Calculated properties

Co7Pt6 [No. 166] by PBEsol -> elastic tensor component C13 170.6 GPa, elastic tensor component C33 434.2 GPa, elastic tensor component C44 48.51 GPa, maximum atom-resolved spin moment 1.884 μB, isotropic Poisson ratio (VRH) 0.373, aggregate compressional wave velocity VP 4.659 km s⁻¹
LiTlZnSe2 [No. 156] by rVV10 -> elastic tensor component C13 23.55 GPa, elastic tensor component C33 56.10 GPa, elastic tensor component C44 20.61 GPa, isotropic Poisson ratio (VRH) 0.285
Mg3VRh4 [No. 123] by PBEsol -> elastic tensor component C13 112.0 GPa, elastic tensor component C33 196.3 GPa, elastic tensor component C44 83.03 GPa, maximum atom-resolved spin moment 0.172 μB, isotropic Poisson ratio (VRH) 0.308, aggregate compressional wave velocity VP 5.448 km s⁻¹
Mn2ZnO6 [P-31m] by r²SCAN -> elastic tensor component C13 113.0 GPa, elastic tensor component C33 194.6 GPa, elastic tensor component C44 45.74 GPa, maximum atom-resolved spin moment 2.354 μB, isotropic Poisson ratio (VRH) 0.334, aggregate compressional wave velocity VP 6.874 km s⁻¹